Relaxed structures from a DFT study of the P vacancy at the P core of the 90° Shockley partial in InP (F-43m)

They can include metastable forms and reference structures, such as a clean host or a free molecule. Learned potentials proposed many of the starting structures, and made any amorphous part.

The defect in the dipole's cell (In288P287, charge +1), relaxed in r2SCAN:
575
Lattice="20.4103 -20.5032 0.021 22.9027 20.5032 -0.0398 0 0 16.707" pbc="T T T"
P 25.876 -10.642 0.003
In 28.274 -9.794 0.006
P 21.143 -7.269 0.009
P 28.315 -7.245 0.025
In 8.96 -6.389 0.007
In 23.553 -6.396 0.011
P 8.873 -3.817 0.012
P 23.709 -3.839 0.012
In 18.938 -3.002 0.005
In 26.119 -2.95 0.007
P 19.339 -0.461 -0.006
P 3.577 -0.436 0.026
In 21.765 0.436 -0.01
P 22.061 2.984 0.001
P 29.329 2.964 -0.003
P 14.946 3.135 -0.003
In 17.371 3.891 0.004
In 24.488 3.86 0.002
P 31.878 6.278 0.001
P 17.427 6.432 0.01
P 24.595 6.418 -0.001
In 12.656 7.281 -0.014
In 19.829 7.275 0.001
In 27.019 7.263 0.001
P 12.645 9.815 -0.007
P 19.84 9.825 0.001
P 27.053 9.828 -0.012
In 15.043 10.64 0.03
In 22.237 10.692 -0.013
In 29.476 10.673 -0.007
P 29.447 13.244 -0.027
P 22.185 13.251 -0.027
In 17.389 14.054 -0.025
In 30.714 -6.403 0.053
P 30.824 -3.853 0.081
In 8.244 0.456 0.081
In 31.828 3.661 0.052
P 15.008 13.185 0.083
In 14.658 0.627 0.163
In 33.177 -2.921 0.353
P 33.966 -0.503 0.882
In 11.952 0.64 1.66
P 35.993 -0.662 1.782
P 12.751 -3.756 1.946
P 17.601 -17.518 2.047
In 12.671 -6.347 2.03
In 40.789 0.43 1.958
P 11.418 3.092 2.04
In 35.491 3.683 2.048
P 35.495 6.293 2.048
In 9.05 7.309 2.047
P 20.827 16.652 2.018
In 23.213 17.517 2.02
P 22.819 20.062 1.992
In 20.011 -16.659 2.067
P 19.901 -14.103 2.078
P 27.075 -14.046 2.072
In 15.011 -13.29 2.081
In 22.304 -13.244 2.085
P 15.032 -10.704 2.083
P 22.282 -10.688 2.089
P 29.445 -10.661 2.09
In 31.857 -9.885 2.103
In 10.211 -9.798 2.097
In 17.457 -9.84 2.09
In 24.679 -9.816 2.096
P 31.85 -7.357 2.113
P 17.519 -7.268 2.099
P 24.723 -7.264 2.1
P 10.229 -7.202 2.094
In 19.948 -6.415 2.098
In 27.121 -6.407 2.105
P 20.103 -3.852 2.107
P 27.223 -3.856 2.104
P 5.229 -3.82 2.092
In 36.525 -3.151 2.104
In 15.268 -2.977 2.065
In 22.533 -2.974 2.096
In 29.615 -3.011 2.132
In 7.648 -2.929 2.134
P 15.836 -0.457 2.136
P 30.009 -0.48 2.084
P 22.911 -0.43 2.091
In 4.785 0.437 2.115
In 18.254 0.429 2.1
In 25.352 0.451 2.051
P 4.388 2.98 2.062
P 18.49 2.978 2.092
P 25.684 2.997 2.091
In 20.898 3.849 2.094
In 28.143 3.83 2.101
In 6.736 3.918 2.05
In 13.791 3.978 2.099
P 21 6.405 2.09
P 28.232 6.396 2.088
P 13.836 6.498 2.095
In 30.683 7.196 2.093
In 16.251 7.273 2.102
In 23.406 7.277 2.089
P 16.247 9.813 2.111
P 23.436 9.837 2.077
P 30.705 9.791 2.073
In 18.639 10.672 2.086
In 25.847 10.695 2.074
P 18.583 13.221 2.071
P 25.814 13.259 2.058
In 20.967 14.097 2.057
In 28.23 14.118 2.063
In 34.228 -6.527 2.22
P 7.251 -0.382 2.245
P 32.998 2.84 2.217
P 34.177 -4.007 2.395
In 32.375 0.326 2.655
P 12.366 -0.464 3.929
In 37.096 0.406 3.947
P 39.586 -0.439 4.031
In 11.625 -2.94 4.1
P 3.526 -0.448 4.142
In 1.109 0.431 4.109
In 28.824 0.431 4.115
P 14.927 2.988 4.149
P 36.84 2.954 4.107
P 7.866 3.109 4.147
In 39.272 3.824 4.098
P 10.25 6.502 4.131
In 34.304 7.216 4.141
P 22.175 13.237 4.142
P 29.507 13.3 4.143
In 24.575 14.095 4.14
P 24.435 16.651 4.112
In 19.649 17.529 4.11
P 21.212 -17.521 4.157
In 23.606 -16.658 4.172
P 16.271 -14.115 4.162
P 23.497 -14.106 4.174
In 18.687 -13.256 4.167
In 25.885 -13.24 4.179
P 11.419 -10.694 4.181
P 18.675 -10.693 4.173
P 25.85 -10.692 4.183
In 28.243 -9.855 4.182
In 13.833 -9.791 4.165
In 21.087 -9.835 4.178
P 21.142 -7.275 4.183
P 28.248 -7.32 4.193
P 13.865 -7.2 4.154
In 30.66 -6.577 4.201
In 16.315 -6.381 4.183
In 23.548 -6.402 4.186
In 9.026 -6.265 4.184
P 30.639 -4.061 4.193
P 37.728 -3.923 4.19
P 16.433 -3.809 4.197
P 23.687 -3.847 4.19
P 9.057 -3.648 4.194
In 3.933 -2.991 4.163
In 18.908 -2.98 4.191
In 26.092 -2.976 4.19
P 19.319 -0.439 4.238
P 26.429 -0.432 4.183
In 21.767 0.435 4.204
P 22.069 2.984 4.183
P 29.339 2.955 4.208
In 17.326 3.839 4.183
In 24.493 3.858 4.18
In 10.241 3.972 4.161
P 31.873 6.341 4.221
P 17.411 6.389 4.184
P 24.608 6.421 4.174
In 12.649 7.307 4.189
In 19.81 7.252 4.178
In 27.032 7.28 4.171
P 12.641 9.837 4.187
P 19.83 9.805 4.168
P 27.075 9.851 4.16
In 15.055 10.614 4.211
In 22.225 10.68 4.163
In 29.503 10.711 4.153
In 17.405 14.035 4.18
In 14.738 0.431 4.254
In 31.843 3.756 4.292
P 15.037 13.144 4.25
In 8.347 0.593 4.38
In 32.936 -3.123 4.466
P 32.24 -0.653 5.153
In 10.827 0.595 5.653
P 30.182 -0.62 6.025
P 36.154 -0.501 6.105
In 40.831 0.434 6.116
P 17.594 -17.519 6.235
In 20.007 -16.663 6.249
P 5.194 -3.85 6.244
In 36.522 -3.043 6.245
P 4.365 2.983 6.247
P 11.432 3.037 6.188
In 35.642 3.831 6.242
In 13.816 3.878 6.249
P 35.556 6.396 6.233
In 9.05 7.3 6.231
In 25.842 10.683 6.246
P 25.797 13.245 6.23
In 20.982 14.092 6.233
In 28.212 14.096 6.222
P 20.853 16.649 6.197
In 23.233 17.522 6.206
P 22.863 20.072 6.173
P 19.899 -14.105 6.26
P 27.073 -14.059 6.279
In 15.068 -13.234 6.253
In 22.303 -13.249 6.266
P 15.055 -10.663 6.251
P 22.277 -10.691 6.27
P 29.446 -10.664 6.272
In 31.852 -9.863 6.3
In 10.216 -9.785 6.266
In 17.48 -9.821 6.261
In 24.673 -9.824 6.27
P 17.534 -7.257 6.26
P 24.711 -7.272 6.279
P 31.848 -7.329 6.311
P 10.233 -7.192 6.268
In 34.245 -6.534 6.347
In 19.96 -6.406 6.271
In 27.111 -6.434 6.282
In 12.672 -6.322 6.264
P 27.192 -3.886 6.291
P 20.112 -3.848 6.273
P 12.744 -3.729 6.278
In 29.586 -3.11 6.262
In 22.54 -2.973 6.284
In 7.6 -2.932 6.256
In 15.253 -2.931 6.312
P 6.971 -0.44 6.293
P 22.94 -0.433 6.294
In 4.599 0.426 6.273
In 18.136 0.43 6.341
In 25.365 0.46 6.306
P 18.484 2.974 6.274
P 25.678 3.006 6.279
In 20.893 3.842 6.271
In 6.73 3.898 6.256
In 28.125 3.851 6.271
P 13.831 6.426 6.255
P 20.997 6.401 6.267
P 28.225 6.414 6.267
In 16.236 7.239 6.275
In 23.403 7.27 6.26
In 30.66 7.258 6.283
P 16.252 9.778 6.286
P 23.429 9.83 6.252
P 30.698 9.835 6.253
In 18.645 10.639 6.262
P 18.61 13.185 6.251
P 34.214 -3.998 6.448
P 15.673 -0.391 6.45
P 33.221 2.937 6.388
In 33.869 0.463 6.774
P 10.547 -0.451 8.01
In 37.386 0.408 8.135
P 21.209 -17.521 8.346
P 16.281 -14.095 8.347
In 13.844 -9.809 8.346
P 13.899 -7.232 8.331
P 37.732 -3.944 8.303
In 3.957 -2.988 8.344
In 11.265 -2.92 8.26
P 39.773 -0.454 8.255
P 26.68 -0.422 8.316
In 1.092 0.428 8.347
In 29.194 0.43 8.308
P 36.878 2.935 8.319
P 7.928 2.984 8.312
P 29.394 2.98 8.331
P 15.003 3.106 8.347
In 39.287 3.846 8.304
In 10.276 3.922 8.269
P 10.246 6.46 8.307
In 34.306 7.238 8.326
In 12.647 7.273 8.337
P 27.048 9.827 8.34
In 22.239 10.696 8.343
In 29.466 10.683 8.339
P 29.436 13.248 8.32
P 22.183 13.252 8.331
In 17.416 14.017 8.332
In 24.586 14.104 8.321
P 24.452 16.661 8.303
In 19.666 17.496 8.292
In 23.6 -16.653 8.353
P 23.506 -14.096 8.357
In 18.697 -13.241 8.352
In 25.885 -13.196 8.354
P 11.42 -10.676 8.36
P 18.679 -10.678 8.355
P 25.873 -10.648 8.361
In 21.092 -9.821 8.359
In 28.271 -9.799 8.357
P 21.147 -7.259 8.364
P 28.309 -7.249 8.371
In 8.949 -6.385 8.355
In 16.342 -6.405 8.357
In 23.557 -6.389 8.369
In 30.711 -6.416 8.387
P 30.791 -3.856 8.381
P 8.85 -3.824 8.352
P 16.493 -3.846 8.359
P 23.713 -3.829 8.375
In 18.946 -2.991 8.374
In 26.125 -2.944 8.382
P 19.366 -0.454 8.384
P 3.525 -0.447 8.403
In 8.167 0.413 8.353
In 21.788 0.437 8.384
P 22.065 2.987 8.366
In 31.878 3.774 8.43
In 17.382 3.906 8.363
In 24.487 3.862 8.367
P 17.441 6.444 8.368
P 24.593 6.419 8.356
P 31.881 6.36 8.362
In 19.836 7.283 8.358
In 27.016 7.263 8.357
P 12.643 9.809 8.355
P 19.843 9.831 8.359
In 15.055 10.598 8.372
P 15.039 13.136 8.394
In 33.192 -3.066 8.569
In 14.55 0.597 8.563
P 33.984 -0.629 9.178
In 12.03 0.63 9.755
P 36.042 -0.648 10.046
P 12.745 -3.714 10.291
P 17.616 -17.511 10.429
In 20.023 -16.651 10.439
P 19.908 -14.095 10.442
P 27.083 -14.06 10.43
In 15.027 -13.274 10.436
In 22.31 -13.235 10.444
P 15.042 -10.69 10.438
P 22.291 -10.678 10.446
P 29.444 -10.659 10.443
In 17.467 -9.83 10.446
P 10.235 -7.188 10.44
In 12.672 -6.307 10.384
P 5.217 -3.825 10.445
In 36.602 -3.137 10.411
In 15.278 -2.948 10.422
In 25.476 0.441 10.431
In 40.822 0.442 10.397
P 4.391 2.981 10.418
P 25.706 2.996 10.44
P 11.426 3.062 10.351
In 35.523 3.712 10.405
In 28.165 3.813 10.448
In 6.749 3.899 10.367
In 13.787 3.97 10.394
P 35.513 6.315 10.401
P 21.001 6.409 10.448
P 28.238 6.389 10.433
P 13.839 6.495 10.441
In 9.056 7.307 10.386
In 23.405 7.28 10.445
In 30.666 7.251 10.445
P 23.434 9.839 10.434
P 30.7 9.832 10.425
In 18.641 10.666 10.447
In 25.846 10.695 10.429
P 18.589 13.216 10.444
P 25.809 13.258 10.414
In 20.974 14.093 10.422
In 28.224 14.113 10.415
P 20.838 16.647 10.401
In 23.223 17.515 10.393
P 22.838 20.062 10.402
In 31.85 -9.87 10.457
In 10.216 -9.781 10.452
In 24.688 -9.804 10.451
P 17.531 -7.26 10.456
P 31.842 -7.33 10.472
P 24.738 -7.25 10.454
In 34.262 -6.629 10.523
In 19.961 -6.405 10.458
In 27.135 -6.384 10.452
P 20.127 -3.843 10.469
P 27.269 -3.83 10.466
In 7.64 -2.954 10.476
In 22.562 -2.961 10.47
In 29.662 -2.961 10.453
P 30.196 -0.459 10.473
P 15.863 -0.448 10.502
P 23.002 -0.423 10.456
In 4.755 0.436 10.465
In 18.253 0.425 10.487
P 33.037 2.888 10.544
P 18.497 2.978 10.452
In 20.896 3.854 10.456
In 16.251 7.274 10.454
P 16.247 9.814 10.475
P 34.274 -4.089 10.597
P 7.227 -0.404 10.567
In 32.603 0.348 11.086
P 12.175 -0.402 12.194
In 11.604 -2.914 12.444
P 39.514 -0.443 12.408
In 36.982 0.358 12.38
In 10.288 3.984 12.431
P 21.233 -17.516 12.525
In 23.625 -16.647 12.529
P 16.262 -14.123 12.52
P 23.509 -14.095 12.532
In 18.68 -13.257 12.527
In 25.897 -13.227 12.528
P 11.423 -10.687 12.533
P 18.679 -10.693 12.529
P 25.866 -10.675 12.537
In 13.834 -9.784 12.517
In 21.092 -9.829 12.535
In 28.258 -9.828 12.536
P 21.161 -7.268 12.539
P 28.263 -7.282 12.548
P 13.867 -7.193 12.498
In 16.319 -6.383 12.538
In 23.57 -6.386 12.546
In 9.027 -6.283 12.533
P 16.44 -3.814 12.548
P 9.055 -3.668 12.533
In 3.942 -2.996 12.526
In 18.914 -2.98 12.544
P 3.566 -0.446 12.535
In 1.137 0.436 12.507
In 14.63 0.428 12.539
In 21.803 0.435 12.549
P 36.827 2.923 12.467
P 14.901 2.985 12.476
P 22.078 2.986 12.536
P 7.906 3.129 12.496
In 17.307 3.836 12.523
In 39.255 3.814 12.467
In 24.504 3.857 12.53
P 17.404 6.39 12.541
P 24.611 6.42 12.525
P 31.869 6.396 12.549
P 10.255 6.511 12.478
In 34.31 7.225 12.496
In 12.654 7.319 12.524
In 19.805 7.252 12.533
In 27.036 7.275 12.519
P 19.828 9.806 12.531
P 27.075 9.846 12.512
P 12.64 9.851 12.538
In 22.225 10.68 12.522
In 29.5 10.714 12.516
P 22.177 13.238 12.509
P 29.503 13.301 12.499
In 17.395 14.049 12.536
In 24.578 14.095 12.501
P 24.442 16.652 12.485
In 19.636 17.535 12.48
In 30.663 -6.506 12.562
P 30.658 -3.945 12.572
P 37.702 -3.903 12.553
P 23.744 -3.83 12.551
In 26.161 -2.947 12.573
P 19.36 -0.444 12.595
P 26.602 -0.415 12.56
In 29.07 0.407 12.609
P 29.365 2.971 12.553
In 31.836 3.832 12.609
In 15.055 10.625 12.572
P 15.023 13.163 12.624
In 33.08 -3.506 12.697
In 8.26 0.624 12.666
In 33.114 0.288 13.957
In 10.981 0.658 14.14
P 35.749 -0.513 14.429
In 40.779 0.426 14.492
P 11.407 3.115 14.541
P 22.832 20.073 14.534
P 17.591 -17.521 14.594
In 20.005 -16.661 14.606
P 19.899 -14.103 14.615
P 27.087 -14.051 14.629
In 15.025 -13.275 14.605
In 22.303 -13.24 14.62
P 15.039 -10.694 14.598
P 22.289 -10.68 14.624
P 29.449 -10.656 14.625
In 10.216 -9.795 14.624
In 17.464 -9.84 14.614
In 24.687 -9.8 14.622
In 31.85 -9.846 14.649
P 17.532 -7.273 14.612
P 10.232 -7.2 14.622
P 24.747 -7.244 14.634
In 19.959 -6.416 14.622
In 27.149 -6.374 14.649
In 12.671 -6.333 14.608
P 20.118 -3.858 14.62
P 5.215 -3.842 14.605
P 12.739 -3.735 14.609
In 7.637 -2.976 14.604
In 22.549 -2.978 14.627
In 36.467 -2.985 14.585
P 30.438 -0.465 14.623
P 22.961 -0.438 14.633
In 4.693 0.444 14.629
In 25.387 0.453 14.625
P 33.092 2.82 14.639
P 4.401 2.991 14.599
P 18.465 2.972 14.618
P 25.684 3.003 14.624
In 35.533 3.724 14.571
In 20.885 3.84 14.617
In 6.76 3.91 14.623
In 13.819 3.903 14.562
In 28.131 3.853 14.616
P 35.514 6.32 14.579
P 13.828 6.443 14.602
P 20.994 6.399 14.619
P 28.227 6.416 14.617
In 30.666 7.244 14.647
In 9.062 7.308 14.581
In 16.235 7.257 14.627
In 23.404 7.267 14.612
P 23.434 9.828 14.607
P 30.699 9.825 14.611
In 18.64 10.653 14.619
In 25.847 10.682 14.6
P 18.594 13.201 14.611
P 25.808 13.246 14.586
In 20.972 14.1 14.592
In 28.223 14.097 14.583
P 20.832 16.657 14.569
In 23.218 17.526 14.567
P 31.834 -7.309 14.664
In 34.226 -6.511 14.732
P 27.317 -3.821 14.656
In 15.247 -2.951 14.654
In 29.719 -2.921 14.708
P 7.123 -0.443 14.685
P 15.625 -0.396 14.733
In 18.122 0.429 14.653
P 16.244 9.799 14.655
P 34.163 -3.948 14.878
In 37.126 0.365 16.446
P 10.677 -0.442 16.462
In 11.305 -2.97 16.624
P 39.603 -0.446 16.568
In 29.069 0.416 16.614
In 39.234 3.82 16.643
In 19.604 17.518 16.643
P 21.223 -17.521 16.689
In 23.612 -16.652 16.706
P 16.256 -14.117 16.696
P 23.509 -14.095 16.705
In 18.674 -13.255 16.702
In 25.886 -13.188 16.703
P 11.411 -10.706 16.712
P 18.669 -10.69 16.707
In 13.834 -9.833 16.693
In 21.083 -9.83 16.71
P 13.893 -7.253 16.675
In 16.334 -6.419 16.703
P 16.483 -3.854 16.703
P 37.66 -3.908 16.664
In 3.969 -2.984 16.701
P 26.584 -0.421 16.691
In 1.123 0.429 16.673
P 36.814 2.917 16.653
P 7.937 3.007 16.694
In 10.275 3.954 16.657
P 10.251 6.482 16.67
In 34.288 7.2 16.672
In 24.588 14.105 16.674
P 24.462 16.664 16.65
